Computed values

WC gives LiGd3Ag4 (Im-3m) (remark: doubtful: it includes the strain energy of another functional's geometry) an alloy formation enthalpy from the Pm-3m parent compounds GdAg and LiAg of 60.22 meV/atom.